First-principles data

Crystal, Space group, Functional, VB1–VB2 splitting in the spin channel of the VBM [eV]
monoclinic gadolinium molybdenum oxide (GdMo5O8), "P21/c, No. 14", r2SCAN+U, 0.13